| Compound | Symmetry | Method | Density of states within about 0.2 eV of the Fermi level [states/eV per atom] |
|---|---|---|---|
| Ti3Ru4Al | R-3m | HSE06 | 0.427 |